DFT results

BEEF-vdW on rev-vdW-DF2 geometries run on bare Cu(111), ordered monolayer of the amine C6H7N (R-NH2 → RNH2*, R = phenyl), 3.64 molecules per nm², 1 per cell (remark: this kind of calculation missed its lab check; such changes were mostly too negative) finished: work function change upon coating = -1.67 eV
r²SCAN+rVV10 on rev-vdW-DF2 geometries run on bare m-HfO2(-111) surface, ordered monolayer of the carboxylic acid C13H10O2 (R-COOH → RCOO* + H*, R = biphenyl-4-yl, H* on a surface anion), surface density 2.29 molecules per nm², 1 in each cell (remark: this kind of calculation missed its lab check; such changes were mostly too negative) finished: work function change upon coating (vacuum level shift, no band bending) = -1.55 eV